DFT results

additional N atom in a-W₄N, average over simulation cells, lowest-energy site half occupied, in equilibrium with N₂ treated as an ideal gas by RPBE on rescaled r²SCAN geometries (remark: not checked against measurements; the glass itself settled at a site, which makes this unsure; a learned potential made the glass) -> log₁₀(P_gas/1 bar) at T = 25 °C -19.4, log₁₀(P_gas/1 bar) at T = 100 °C -13.6, log₁₀(P_gas/1 bar) at T = 400 °C -3.5
additional He atom in a-MoN, mean over cells, most stable site half filled in equilibrium with ideal He gas by r²SCAN (remark: not checked against measurements; a learned potential made the glass) -> log₁₀(P_gas/1 bar) at T = 25 °C 22.9, log₁₀(P_gas/1 bar) at T = 100 °C 19.5, log₁₀(P_gas/1 bar) at T = 400 °C 13.5
additional Cl atom in a-Ta₄N, average over simulation cells, lowest-energy site half occupied, in equilibrium with Cl₂ treated as an ideal gas by RPBE on rescaled r²SCAN geometries (remark: not checked against measurements; a most stable site has a host atom moved to another place, and a lower one may have been missed; a learned potential made the glass) -> log₁₀(P_gas/1 bar) at T = 25 °C 13.3, log₁₀(P_gas/1 bar) at T = 100 °C 12.5, log₁₀(P_gas/1 bar) at T = 400 °C 10.9
an extra Br atom in amorphous Ti42Si8N50, mean over cells, most stable site half filled in equilibrium with ideal Br2 gas by PBEsol on rescaled r²SCAN geometries (remark: not checked against measurements; the glass itself settled at a site, which makes this unsure; a most stable site has a host atom moved to another place, and a lower one may have been missed; a cell of the glass isn't fully settled; a site's energy may be too low, if the glass itself settled; a learned potential made the glass) -> log₁₀(P_gas/1 bar) at T = 25 °C -39.1, log₁₀(P_gas/1 bar) at T = 100 °C -29.4, log₁₀(P_gas/1 bar) at T = 400 °C -12.2
additional N atom in a-Ru₇₀Ta₃₀, average over simulation cells, lowest-energy site half occupied, in equilibrium with N₂ treated as an ideal gas by r²SCAN (remark: not checked against measurements; the glass itself settled at a site, which makes this unsure; a most stable site has a host atom moved to another place, and a lower one may have been missed; a learned potential made the glass) -> log₁₀(P_gas/1 bar) at T = 25 °C -29.8, log₁₀(P_gas/1 bar) at T = 100 °C -22.0, log₁₀(P_gas/1 bar) at T = 400 °C -8.3
additional He atom in a-Ti₃₇Al₂₇C₃₆, mean over cells, most stable site half filled in equilibrium with ideal He gas by r²SCAN (remark: not checked against measurements; a site's energy may be too low, if the glass itself settled; a cell of the glass isn't fully settled; a most stable site has a host atom moved to another place, and a lower one may have been missed; a learned potential made the glass) -> log₁₀(P_gas/1 bar) at T = 25 °C 30.4, log₁₀(P_gas/1 bar) at T = 100 °C 25.5, log₁₀(P_gas/1 bar) at T = 400 °C 16.8
an extra N atom in amorphous Ru80P20, mean over cells, most stable site half filled in equilibrium with ideal N2 gas by PBEsol on rescaled r²SCAN geometries (remark: not checked against measurements; a learned potential made the glass) -> log₁₀(P_gas/1 bar) at T = 25 °C 14.0, log₁₀(P_gas/1 bar) at T = 100 °C 13.1, log₁₀(P_gas/1 bar) at T = 400 °C 11.3
additional O atom in a-TaC, cell average, θ = 1/2 at the most stable site, in equilibrium with ideal-gas triplet O₂ by r²SCAN (remark: not checked against measurements; the glass itself settled at a site, which makes this unsure; a most stable site has a host atom moved to another place, and a lower one may have been missed; a site's energy may be too low, if the glass itself settled; a learned potential made the glass) -> log₁₀(P_gas/1 bar) at T = 25 °C -126.6, log₁₀(P_gas/1 bar) at T = 100 °C -99.3, log₁₀(P_gas/1 bar) at T = 400 °C -51.0